bare Mo(110), surface Mo atom (bonded to 10 Mo, and to N of the adsorbate; 0.1 Å above the adsorbate-free surface's top heavy atom) beside intact adsorbed NF3, coverage 0.89 per nm² | r²SCAN ΔSCF on r²SCAN+rVV10 geometries (remark: its lab check passed, but had no case like this; at best metastable, as a reacted form is lower) | Mo 3d5/2 BE (vs. EF, one-point calibration to experiment): 227.69 eV | Mo 3d5/2 relative binding energy (substrate line set to zero): -0.21 eV | Mo 3d5/2 CLS in the initial-state approximation, relative to the substrate peak: -0.08 eV | final-state (screening) contribution to the Mo 3d5/2 binding energy shift from the substrate line: -0.13 eV